Calculated properties

| Formula | Space group | Case | Theory | Remark | Result |
|---|---|---|---|---|---|
| Zn(C<sub>2</sub>H<sub>5</sub>)<sub>2</sub>Cl* → Zn(C<sub>2</sub>H<sub>5</sub>)<sub>2</sub>* + Cl* on W(110) | - | - | RPBE//rev-vdW-DF2 | this method puts whole depositions too far uphill; a bond is so stretched that an adsorbate may be little more than its pieces | reaction energy with each species adsorbed separately -1.23 eV |
| cluster of 2 antimony atoms on a silanized, (101)-oriented α-cristobalite SiO<sub>2</sub> substrate with 2.4 trimethylsilyloxy and 2.4 OH groups per square nanometre | - | before reaction with the surface | rev-vdW-DF2 | the same calculation in r2SCAN+rVV10 missed its lab check; may include a change of the surface itself; an atom lies within the surface | relative energy of the upright or heaped isomer with respect to the flat-lying isomer -0.03 eV |
| BPSG with an atomic ratio B:P:Si = 3:2:14 (modeled as Si<sub>28</sub>B<sub>6</sub>P<sub>4</sub>O<sub>75</sub>) | - | reaction P=O + HCl → P(Cl)-OH of one molecule with one P=O bond, at a representative 1.45 Å P=O bond, attack at the P of the PO₄ unit with bonds of 1.45, 1.56, 1.56 and 1.58 Å, double-bond O linked to 1 P | rev-vdW-DF2 on r²SCAN+rVV10 geometries | the same calculation in r2SCAN+rVV10 missed its lab check on reaction energies; the glass is a bond-switching model; includes a lasting rearrangement of the glass | energy of reaction from the separated gas molecule and glass, negative when energetically favored 0.68 eV |
| 3C-SiC | F-43m | Mn<sub>Si</sub>, 3C polytype, charge -2, spin 5/2, about Td symmetry, nucleus: Mn with 4 C at 2.06 Å, part of the defect and with the most spin | r²SCAN on HSE06 geometries | - | Voronoi atomic spin population ρ 3.969 electrons |
| reaction MoH2Cp2* → MoHCp2* + H* on Mo(110) | - | - | rev-vdW-DF2 | it probably has a faster way to split | length of the breaking Mo-H bond in the transition state 2.42 angstrom; imaginary frequency of the transition state (magnitude, rigid slab) 338 cm^-1; q<sub>ads</sub>(TS), net Bader charge -1.56 e; zero-point energy contribution to the forward activation barrier -0.06 eV |
| indium zinc oxide (amorphous, 1 In per 3 Zn) | - | O atom (bonded to 3 In; to 3 In and 1 Zn without the defect; 3.10 Å from the defect) at interstitial H (charge +1; as a hydroxyl; nearest metals Zn at 2.3 Å, In at 2.5 Å, In at 2.5 Å, In at 2.7 Å and In at 2.8 Å) | LAK on r²SCAN geometries | such values missed their lab check; a learned potential made the glass | ¹⁷O C_Q 4.46 MHz |
| α-Al<sub>2</sub>O<sub>3</sub> | - | C<sub>Al</sub>-V<sub>O</sub> complex, total magnetic moment 0 μB for q = +3 and 1 μB for q = +2, metastable configuration at q = +2 | HISS + one-dimensional multiphonon theory with HSE06 coupling | it has rearranged away from the named sites; one charge is never the lowest (negative U); an unsure charge correction; from an extrapolated curve; other routes probably dominate; such values missed their lab check badly, and real capture can be far faster | electron capture cross section by direct multiphonon emission at 300 K for the defect in charge state +3 1.6e-21 cm² |
| gas-phase ion-pair formation e⁻ + TePhCl → TePh⁺ + Cl⁻ + e⁻ | - | - | CCSD(T)//ωB97X-D3(BJ) | not checked against measurements | thermodynamic energy threshold E<sub>thr</sub> at 0 K 7.00 eV |
| Ge-Ge bond scission of the Ge model cluster Ge(GeH<sub>3</sub>)<sub>3</sub>-GeH<sub>3</sub> by F⁻ in the presence of NH<sub>4</sub>⁺ in water | - | 1 M pre-complexed etchant, +3 explicit H2O, direct reaction, no adduct formed | ωB97M-V/C-PCM//B3LYP-D4 | this method missed its lab check; ωB97M-V's barriers for Ge and SiGe are far above those from measured etch rates | activation free energy at 25 °C (largest rise from the reactants or any earlier minimum) 176.1 kJ/mol; decadic logarithm of the Eyring–Polanyi rate per bond in s⁻¹ at 25 °C with the pre-formed etchant complex at 1 mol dm⁻³ -18.1 |
| gaseous La(NHMe)3 | - | name: tris(methylamido)lanthanum | binary-encounter-Bethe (BEB) theory on Hartree-Fock orbitals with an ωB97M-V threshold | not checked against measurements | 8 eV total electron ionisation (EI) cross-section 0.0746 Å²; 10 eV total electron ionisation (EI) cross-section 0.830 Å²; 12 eV total electron ionisation (EI) cross-section 2.03 Å²; 15 eV total electron ionisation (EI) cross-section 4.22 Å²; 20 eV total electron ionisation (EI) cross-section 8.74 Å²; 30 eV total electron ionisation (EI) cross-section 15.0 Å² |
| reaction Ru(Me-amd)2(CO)2* → Ru(Me-amd)(CO)2* + Me-amd* on Ru(10-15) precovered with 17.7 Si per nm² | - | 1.69 nm² cell, Me-amd: N,N'-dimethylacetamidinate | r²SCAN+rVV10//rev-vdW-DF2 | the same calculation in rev-vdW-DF2 missed its lab check on clean surfaces' barriers; the surface itself rearranges; the layer rearranges into a lower form than its reference; the layer is metastable; DFT didn't follow the whole path | reverse activation energy relative to the separately adsorbed products 3.61 eV |
| Cl/Al(110) at a coverage of 4.4 atoms/nm² | - | recoil ejection of Cl from the surface, outward normal impulse on an outermost chlorine atom bound to 1 surface aluminum atom, 0.90 nm² simulation cell at 0 K | RPBE on r²SCAN geometries | the same calculation in r2SCAN missed its lab check on differences between elements' cohesive energies | neutral Cl removal energy at frozen geometry 3.48 eV |